Calculated properties

Compound & Case & Functional & Remark & Adsorption energy for molecular (undissociated) adsorption, negative if favourable [eV] \\
\hline
amorphous SiO2 with 4.1 OH per nm² & (ethylcyclopentadienyl)(pyrrolyl)ruthenium adsorbed on a full inhibitor layer of bis(dimethylamino)dimethylsilane (bound by SiMe2(NMe2)2 + H* → SiC4H12N* + C2H7N; 2.1 per nm²), 1.45 nm² cell & optB88-vdW//r²SCAN+rVV10 & not checked against measurements; one patch of a glass that a learned potential made; the slab has a lower form & -0.96 \\
amorphous Si$_{3}$N$_{4}$ with 4.3×10¹⁴ cm⁻² NH$_{2}$ and 4.3×10¹⁴ cm⁻² NH & H2 adsorbed on a full inhibitor layer of CF3COOH (bound by CF3COOH + NH2* → C2O2F3* + NH3; 3.4 per nm²), 1.16 nm² of surface per supercell & r²SCAN+rVV10 & this method missed its lab check on layers' densities and losses; one patch of a glass that a learned potential made; the slab has a lower form & -0.10 \\
bare TiN(100) & tetrakis(dimethylamido)zirconium adsorbed on a full inhibitor layer of acetic acid (bound by AcOH → C2H3O2* + ½ H2; 5.6 per nm²), less one molecule per cell,, 1.78 nm² cell & optB88-vdW//r²SCAN+rVV10 & not checked against measurements; its electronic state is in doubt & -1.42 \\
bare Ru(0001) & HfCl4 adsorbed on a full inhibitor layer of diethyl sulfide (bound by Et2S → C2H5S* + C2H5*; 2.5 per nm²), less one molecule per cell,, 1.57 nm² cell & optB88-vdW//r²SCAN+rVV10 & not checked against measurements & -2.53 \\
a-Al$_{2}$O$_{3}$ slab with 7.2 surface OH per nm² & acetylacetone (enol) adsorbed, 1.11 nm² of surface per supercell & rev-vdW-DF2//r²SCAN+rVV10 & not checked against measurements; one patch of a glass that a learned potential made; the slab has a lower form & -1.28 \\
a-HfO$_{2}$ slab with 6.7 surface OH per nm² & MoCl5 adsorbed on a full inhibitor layer of aniline (bound by aniline + OH* → C6H6N* + H2O; 4.2 per nm²), less one molecule per cell,, 1.19 nm² of surface per supercell & HSE06-D3(BJ)//r²SCAN+rVV10 & not checked against measurements; includes a rearrangement of the surface; one patch of a glass that a learned potential made & -1.98 \\
bare WC(0001), ending in W & MoOCl4 adsorbed, 0.88 nm² of surface per supercell & optB88-vdW//r²SCAN+rVV10 & not checked against measurements & -3.63 \\
bare tungsten(110) & 2,2,6,6-tetramethyl-3,5-heptanedione (enol) adsorbed, 1.48 nm² of surface per supercell & RPBE//r²SCAN+rVV10 & not checked against measurements & 0.13 \\
bare molybdenum(110) & tricarbonyl(trimethylenemethane)ruthenium adsorbed on a full inhibitor layer of ethanol (bound by EtOH → C2H5O* + ½ H2; 5.9 per nm²), 1.54 nm² of surface per supercell & rev-vdW-DF2//r²SCAN+rVV10 & not checked against measurements; it binds more strongly between the inhibitors & -0.36 \\
a-InGaZnO$_{4}$ slab with 6.9 surface OH per nm² & tetrakis(dimethylamido)hafnium adsorbed on a full inhibitor layer of aniline (bound by aniline + OH* → C6H6N* + H2O; 4.3 per nm²), less one molecule per cell,, 1.16 nm² of surface per supercell & HSE06-D3(BJ)//r²SCAN+rVV10 & not checked against measurements; one patch of a glass that a learned potential made; the slab has a lower form & -0.97 \\
a-TiO$_{2}$ slab with 4.1 surface OH per nm² & TiCl4 adsorbed, 1.46 nm² of surface per supercell & HSE06-D3(BJ)//r²SCAN+rVV10 & not checked against measurements; one patch of a glass that a learned potential made; the adsorbed molecule has a nearly broken bond & -1.80 \\
bare copper(111) & tetrakis(ethylmethylamido)hafnium adsorbed on a full inhibitor layer of pyridine (bound by pyridine → C5H4N* + ½ H2; 4.7 per nm²), less one molecule per cell,, 1.48 nm² of surface per supercell & rev-vdW-DF2//r²SCAN+rVV10 & not checked against measurements & -0.89 \\